VCr₂GeB₄ (Pmmm, no. 47) by r2SCAN → net magnetization 0.00 μ_B/atom
NdMnGeH (P4/nmm, no. 129) by r2SCAN (remark: 4f moments left out) → net magnetization 0.00 μ_B/atom